At the HSE06 level, CoIr3(1 0 0) (Imm2) (8.1 Å thick film) (remark: doubtful) shows a work function Φ of 4.77 eV.
At the LDA level, a neutral Zn monovacancy (V_Zn) in ZnFr2Te2 (C2/c) (relative to the pure elements, supercell of 30 atoms) (remark: doubtful: it includes the strain energy of another functional's geometry) shows a ΔE_f of 2.69 eV.
According to r²SCAN, Cu2AgCo (R3m) has an average volume per atom of 13.0 A^3/atom.
According to r2SCAN+SOC, a B-for-C substitution (B_C) (site 5 of 6) in MoTa3Si2C6 (P3m1) (substitution level 1/24) has a DOS near E_F (about ±0.4 eV) of 0.362 states/eV per atom.